## Y₂Tc₂C₃(311̄) slab (C2/m)
r²SCAN results
surface formation energy: 1.43 J m-2

## brownmillerite Ca₂Al₂O₅(411) slab
r²SCAN results
remark: may be polar
surface formation energy: 1.66 J m-2